Formula  Symmetry  Case  Theory  Result
As2Te3  -  sheet, strained +1.6% along both in-plane axes  GGA-PBEsol  strain energy 3.025 meV per atom; average in-plane stress σ2D (+ tensile, − compressive) 0.767 N/m
trigonal PbSn2C3  P3m1, No. 156  -2% [0001] uniaxial strain  SevenNet-0 (machine-learned potential)  strain energy 4.286 meV per atom; stress along the uniaxial loading direction (positive for tension) -4.082 GPa